Simulation summary

DFT-HSE06 predicts that the (11-20) surface of AuCuSn2 (R-3) (11.0 Å film) (remark: doubtful: it includes the strain energy of another functional's geometry) has a surface energy γ of 0.7 J/m^2.